We ran HISS on a V_S–NH complex near the a-SiO₂/monolayer MoS₂ interface (interface 1, 1.5 Å deep in the monolayer MoS₂) (remark: one site in one model; shallow levels aren't counted) and found that its thermodynamically stable charge state over the entire 1L-MoS₂ band gap is 0.00 e.